Calculated properties

At the LDA level, Sb substituting for Mg in Mg2PN3 [Cmc21] (25% Sb) (remark: doubtful) shows a net spin moment of the cell of 0.000 μB and a largest spin moment on one atom of 0.000 μB.
According to PBEsol, a neutral Ge monovacancy (site 3 of 6) in ordered Sn₀.₂₅Si₀.₂₅Ge₀.₅ [Pmm2] (supercell of 32 atoms) (remark: doubtful) has a net spin moment of the cell of 0.301 μB and a largest spin moment on one atom of 0.030 μB.
According to OFR2, LaFe₂C₂ [Fddd] (remark: doubtful: it includes the strain energy of another functional's geometry) has a formation energy of -0.3 eV per atom.
At the r²SCAN+rVV10 level, a (001)-oriented surface of PbTe₂ [Pa-3] (d_slab = 7.6 Å) shows a surface energy of 0.2 J/m².
At the LDA level, a (10-10)-oriented surface of BaSr₂Ag₆ [P6/mmm] (d_slab = 14.2 Å) (remark: doubtful: it includes the strain energy of another functional's geometry) shows a surface energy of 1.0 J/m².
According to HSE06, Ge replacing Sb in TiCu₂Sb [P4/mmm] (on 1 of 8 sublattice sites) has a density of states within about 0.4 eV of the Fermi level of 0.344 states/eV per atom.
According to HISS, Nb₂VS₆ [P-31m] (remark: doubtful) has a calculated band gap of 0.3 eV.
According to HSE06, a (110)-oriented surface of chalcopyrite ZnSnN₂ (d_slab = 5.0 Å) has an ionization energy of 5.9 eV.
At the OFR2 level, MoWSi₃C₅ [Cm] shows a density of states within about 0.4 eV of the Fermi level of 0.348 states/eV per atom.
At the r2SCAN level, B₈C₄SeS₃ [C2] shows a hole mass (harmonic mean over directions) of 0.326 m_e, a median energy of the optical transitions of 7.549 eV and an energy of mixing from B2CS and B2CSe in the I-42d structure of 11.62 meV/atom.
At the LDA level, Te substituting for Br (site 2 of 2) in FeZrBr6 [C2/m] (1 in 24) (remark: doubtful: the run may have ended in a false, metastable or unconverged electronic or spin state) shows a largest spin moment on one atom of 3.351 μB.
According to r²SCAN+rVV10, Ru replacing Rh in Mg₂RhAl₃ [R-3m] (on 1 of 4 sublattice sites) has a density of states within about 0.4 eV of the Fermi level of 0.340 states/eV per atom.
At the HSE06 level, MgCu₂P₂O₈ [P1] (remark: doubtful) shows a calculated widest gap near the Fermi level of 3.640 eV.
At the r2SCAN level, the (10-11) surface of Ni2Se3 [R-3c] (10.0 Å film) shows a mean distance to the nearest neighbour of 2.306 Å, a distance between the film's outermost nuclei of 8.981 Å and a shortest distance between two atoms of 2.238 Å.
According to PBEsol, H replacing O (next to 1 Fe and 1 Hf) in PbFe₂HfO₆ [Amm2] (doped with 5.56% hydrogen) (remark: not the ground state) has a net spin moment of the cell of 29 μB and a largest spin moment on one atom of 3.611 μB.
At the r2SCAN level, Fe substituting for Zn in ZnGeO3 [Pnma] (1 in 8) shows a substitution energy of 0.8 eV.
At the PBEsol level, CaH2PbO2Br2 [Cm] shows a volume of 18 Å³ per atom.
According to r2SCAN, HfZr₂PtAu₂Al₃ [Amm2] has a density of states within about 0.4 eV of the Fermi level of 0.360 states/eV per atom.
According to r2SCAN, a neutral In interstitial in In8P6AsSb [Pm] (32-atom cell) has a largest shift of a host atom of 0.330 Å.
According to r2SCAN, a neutral Mn vacancy (4-fold site) in Cr3Mn3O8 [C2/m] (28-atom cell, from the pure elements) (remark: not the ground state) has a formation energy of 3.1 eV.
According to r²SCAN+D3(BJ)-ATM, a (11-20)-oriented surface of ZnO [R3m] (d_slab = 8.1 Å) has a calculated band gap of 1.7 eV. In experiments on bulk ZnO (phase not stated), the band gap is 3.2 eV (near room temperature).
At the HSE06 level, MnFeAl₂ [Fm-3m] shows a density of states within about 0.2 eV of the Fermi level of 0.288 states/eV per atom, a spin polarisation near the Fermi level of -37.79 % and a largest spin moment on one atom of 3.594 μB.
According to r2SCAN, Ba₄NiSbO₈ [P2/m] has a largest spin moment on one atom of 1.010 μB.
At the r2SCAN level, a (001)-oriented surface of Te [Pm-3m] (d_slab = 9.5 Å) (remark: doubtful) shows a work function of 4.5 eV. Experiment gives Te (amorphous) a work function of 4.95 eV.